Simulation summary

We ran rev-vdW-DF2 on TiCpCl3 adsorbed on Si-terminated C54-TiSi2(111) precovered with 13.9 H per nm² (1.36 nm² cell) (remark: the surface itself rearranges; may include a further rebuilding of the surface) and found that its r$_{max}$(Ti–C), adsorbate-internal bonds is 2.37 Å, its length of the C–C bond in the adsorbed state is 1.42 Å and its r$_{max}$(Ti–Cl), adsorbate-internal bonds is 2.24 Å.